{"formula": "a free-standing (001) film of 6 cation layers cut from antipolar orthorhombic (Pbca) Hf0.5Zr0.5O2", "case": "indexed on a 10.0 × 5.2 × 5.1 Å cell, Hf and Zr in alternate planes, bare, doped with 1 Sr for Hf and 1 O vacancy per 53 Å² cell, dopants in the second cation layer", "xc": "r2SCAN on r2SCAN+rVV10 geometries", "remark": "not checked against measurements; includes a lasting rearrangement of the host", "dopant solution energy (rocksalt SrO consumed, monoclinic HfO2 formed) [eV per Sr]": -0.350, "change in vacuum-level offset upon doping (face nearer the dopants minus far face) [eV]": 2.05}